DFT results

Task: estimate the r2SCAN result for MoSi$_{2}$ (molybdenum disilicide) in I4/mmm (C11b phase, under uniaxial compressive stress along [001]) (remark: past the first instability in r2SCAN).
Answer: distance between the Mo-Si neighbours that the load stretches most (at 30% compressive strain) 2.674 Å